formula & symmetry & functional & K$_0$ [GPa] \\
\hline
Na2LiBa4AgTe4F4 & P222 & r2SCAN+rVV10 & 40 \\
GaSiAs & Pmn2$_1$ & r²SCAN & 79 \\
SrSiF & R$\bar{3}$m & r2SCAN+rVV10 & 67 \\
double perovskite Ba$_2$DySbO$_6$ & - & r²SCAN & 147 \\
ScTi$_2$N$_3$ & C2/m & r²SCAN & 267 \\
HfSnO$_4$ & Pnc2 & r2SCAN+rVV10 & 193 \\
Ca3ZnO4 & I-43m & r²SCAN & 127 \\
MgCdGe2N4 & Pc & r2SCAN+rVV10 & 165 \\
ThHf$_2$N$_3$ & P$\bar{3}$m1 & r²SCAN & 228 \\
Cu$_{18}$Ni$_4$Te$_{15}$ & P4mm & r²SCAN & 39 \\
AlTa$_4$Te$_4$ & Pbam & r2SCAN+rVV10 & 31 \\
Na$_2$LiCuAl$_4$Si$_2$ & I4/mmm & r²SCAN & 50 \\
LaSi (lanthanum monosilicide) & Cmcm & r2SCAN+rVV10 & 72 \\
La$_3$RuSbSiO$_2$Br & P4/nmm & r2SCAN+rVV10 & 76 \\
Sc$_2$AsS & P6$_3$/mmc & r²SCAN & 96 \\
PrNbRu2 & P4/mmm & r²SCAN & 153 \\
Sc3Ge2Sb & Pmmn & r2SCAN+rVV10 & 85 \\
NaGa5S8 & Cmc21 & r2SCAN+rVV10 & 39 \\
Gd$_2$FeN$_3$ & Immm & r²SCAN & 178 \\
RbCu$_4$P$_2$ & R$\bar{3}$m & r²SCAN & 70 \\
RhSi (rhodium silicide) & P6$_3$/mmc & r²SCAN & 201 \\
Ti$_2$O$_3$F$_2$ & Cmmm & r²SCAN & 177 \\
ThMnSi & P4/nmm & r²SCAN & 90 \\
Ca$_2$FeScO$_6$ & P2$_1$/c & r2SCAN+U & 166 \\